HfRh2Zn (Fm-3m)
functional: HSE
volume: 15.1 Å³ per atom